Computed values

- Nb-Co-Ni compound NbCo4Ni (#216), neutral Ni antisite on the Co site (NiCo), 24 atoms per supercell: r²SCAN-L near-Fermi-level density of states (DOS, window half-width ≈ 0.4 eV) 1.270 states/eV per atom, spin polarization near EF -59.25 %, net spin magnetization integrated over the cell 19.57 Bohr magnetons, highest spin magnetic moment among all atomic sites 1.452 Bohr magnetons
- Ni-In compound Ni5In3 (#65): r²SCAN lattice parameter a 6.941 Å, unit-cell parameter b 8.034 Å, unit-cell parameter c 4.003 Å, mass density 9.491 g/cc, mean distance to the closest neighbouring atom 2.598 Å, In–neighbour distance averaged over the 12 closest atoms 2.730 Å
- Fe7InC2 (iron indium carbide) (#225): PBEsol+SOC near-Fermi-level density of states (DOS, window half-width ≈ 0.4 eV) 1.154 states/eV per atom, highest spin magnetic moment among all atomic sites 3.106 Bohr magnetons, largest magnitude of the atomic orbital moment μL 0.104 Bohr magnetons
- Pt-Ni compound Pt2Ni3 (#139), (110) face, film thickness 7.6 Å: HSEsol (remark: doubtful: the cells may be in different spin or electronic states, so their differences needn't come from the stated change) near-Fermi-level density of states (DOS, window half-width ≈ 0.2 eV) 0.291 states/eV per atom, spin polarization near EF -7.48 %, highest spin magnetic moment among all atomic sites 1.277 Bohr magnetons
- YCu2Si2 (yttrium copper silicide), (100)-oriented film, approximately 8 Å thick, with Au on the outermost Cu sites: HISS WF 4.42 eV
- Y2Sc3GaN6 (C2/m), (100) surface, 20.6 Å film: r²SCAN E_vac − E_VBM 3.09 eV
- Sc-Pd-Al compound Sc2Pd3Al (#164), neutral Sc antisite on the Pd site (ScPd) (next to 3 Al, 6 Pd and 5 Sc), pure-element reservoirs, 48-atom supercell: GGA-PBEsol defect formation energy 2.13 eV
- Mn2CoPt2Ni11 (Pmmm), neutral Pt vacancy (next to 12 Ni), 32-atom cell: GGA-PBEsol average outward movement of the atoms coordinating the defect site -0.063 Å, maximum atomic displacement in the host lattice 0.070 Å